First-principles data

Formula & Space group & Functional & Atomic volume [Å^3/atom] \\
\hline
spinel Cd$_{2}$SiO$_{4}$ & - & r²SCAN & 11.7 \\
titanium ruthenium aluminum silicide (TiRu$_{2}$Al$_{5}$Si) & C2, no. 5 & r²SCAN & 14.2 \\